According to DFT (r2SCAN), the Sc5RhIn4(110) surface in P4/mmm, #123 (8.9 Å slab) (remark: doubtful) has a magnetization M of 0.03 μB/atom.
According to DFT-PBEsol, the thortveitite-type manganese(II) diarsenate(110) surface (5.2 Å slab) (remark: not the ground state) has a magnetization M of 0.91 μB/atom.
At the DFT (r2SCAN) level, the (11-20) surface of FeCo3 in R-3m (6.2 Å film) shows a magnetization M of 2.13 μB/atom.
At the DFT (LDA) level, the TiMnRuSn(110) surface in F-43m, #216 (4.3 Å slab) shows a magnetization M of 0.61 μB/atom.
According to HISS, the NiAs-type cobalt monoantimonide(11-20) surface (3.8 Å slab) has a magnetization M of 0.89 μB/atom.
According to DFT (r2SCAN), Mo6CoRh in Pm-3, #200 has a magnetization M of 0.34 μB/atom.
At the hybrid DFT (HSE06) level, Lu2V3O8 in C2/m, #12 shows a magnetization M of 0.38 μB/atom.
At the DFT-PBEsol level, a slab cut parallel to the (0001) plane of Rh2Co (~13 Å thick ({111} of the parent cubic lattice)) shows a magnetization M of 0.59 μB/atom.
At the HISS level, NaCl-type plutonium bismuthide (remark: not the ground state) shows a magnetization M of 2.57 μB/atom.
At the PBEsol+SOC level, Pu3Ga in Pm-3m (remark: not the ground state) shows a magnetization M of 3.52 μB/atom.
At the mBEEF level, BaMnPF in P4/nmm shows a magnetization M of 1.22 μB/atom.
At the DFT-PBEsol level, Ni4Cu3 in I4/mmm, #139 shows a magnetization M of 0.25 μB/atom.